First-principles data

When BaInBO3F2 in P-62c is calculated with revPBE, the enthalpy of formation is -2.54 eV per atom.

We ran DFT (PBEsol) on Cu<sub>3</sub>NaO<sub>2</sub> in R-3m and found that its enthalpy of formation is -0.59 eV per atom.

We ran r2SCAN meta-GGA on AgInO in Cmme (remark: doubtful: it includes the strain energy of another functional's geometry) and found that its enthalpy of formation is -0.35 eV per atom.

When V2Mo4FeNi6 in R-3m is calculated with DFT (PBE), the enthalpy of formation is -0.06 eV per atom.

When Br<sub>3</sub>K<sub>2</sub> in R-3c is calculated with r2SCAN meta-GGA (remark: doubtful: it includes the strain energy of another functional's geometry), the enthalpy of formation is -1.46 eV per atom.

When AlGaN<sub>2</sub> in P3m1 is calculated with PET-OMat-S+D3(BJ) (machine-learned potential), the enthalpy of formation is -1.08 eV per atom.

We ran MACE-MPA-0 (machine-learned potential) on MoC in P63/mmc (remark: doubtful: it relaxed to a cell whose proportions differ from the given one's by over 8%) and found that its enthalpy of formation is 0.06 eV per atom. As measured, MoC (phase not stated) has a formation enthalpy of -2 kcal/mol, or -0.0434 eV/atom (298 K).

We ran PBE+D3(BJ) on S<sub>8</sub>SnTa<sub>3</sub> in Imm2 and found that its enthalpy of formation is -0.87 eV per atom.

When AlAs<sub>3</sub>GaIn in P3m1 is calculated with DFT (PBEsol), the enthalpy of formation is -0.29 eV per atom.

We ran DFT (PBE) on YRh2Ge2 in I4/mmm (remark: doubtful: it includes the strain energy of another functional's geometry) and found that its enthalpy of formation is -0.83 eV per atom.

We ran RPBE on AlIn<sub>3</sub>Sb<sub>4</sub> in P-43m (remark: doubtful: it includes the strain energy of another functional's geometry) and found that its enthalpy of formation is -0.16 eV per atom.

We ran r2SCAN+D3(BJ) on AgCsF<sub>2</sub> in P4/mmm and found that its enthalpy of formation is -1.79 eV per atom.